DFT results

Within HSE06 hybrid DFT, SrCa2Se3 [P-3m1] (remark: doubtful: it includes the strain energy of another functional's geometry) is found to have an energy of formation of -2.22 eV/atom.

Within DFT (PBEsol), chalcopyrite SnCdP2 (shear strain of +4.5% between the [001] and [100] directions) (remark: without LO-TO splitting) is found to have a top optical phonon of 340 cm-1.

Within mBEEF, Mg3Zn2 [P-3m1] is found to have a calculated band gap of 0.00 eV.

Within MACE-MPA-0 (machine-learned potential), BaSr2O3 [Immm] is found to have a lowest optical phonon at the zone centre (negative if imaginary) of -153.6 cm⁻¹.